Calculated properties

| formula | space group | case | theory | result |
|---|---|---|---|---|
| La4SnPbO10 | P2/m | - | PBEsol | ε_∞ (isotropic average) 5.772; directionally averaged long-wavelength refractive index 2.403 |
| Na2BiSbTe4 | P2/m | neutral Sb-on-Bi antisite, 32-atom cell | HSE06 | calculated maximum gap around the Fermi energy 1.281 eV; calculated occupied-unoccupied gap 1.281 eV |